Calculated properties

Task: estimate the SCAN result for Al2Ga2SbAs3 (space group Cmm2).
Answer: volume per atom 24.3 Å^3/atom

Q: What does PBE give for the (0 1 0) surface of Ta₃CN₂ (space group Amm2) (film thickness 4.6 Å)?
A: The surface energy σ is 3.12 J/m2.

Task: estimate the PBEsol result for a neutral Si vacancy (site 6 of 9) in Si9C (space group R3m) (40-atom cell).
Answer: mean radial displacement of the defect's first coordination shell (positive outward) -0.359 Å and largest host-atom relaxation distance 0.917 Å

Q: What does r2SCAN give for the point defect Ta_{W} in WB₄ (space group Immm) (1-in-6 doping, with +1.5% equibiaxial strain parallel to (001))?
A: The average DOS within approximately ±0.4 eV of the Fermi level is 0.128 states/eV per atom.

Task: estimate the r2SCAN result for TiHfSrBaO₆ (space group Pmmm).
Answer: calculated band gap Eg 2.82 eV

Q: What does PBE+D3(BJ) give for a sheet of WMoTe4 (space group C2/m) (1 layer)?
A: The cleavage energy Ecl is 0.62 J/m2.

Task: estimate the PBE result for MoTiC₂ (space group R3̄m).
Answer: average DOS within approximately ±0.4 eV of the Fermi level 0.358 states/eV per atom

Q: What does RPBE give for In₃Al₅P₄As₄ (space group P1)?
A: The me* is 0.35 mₑ.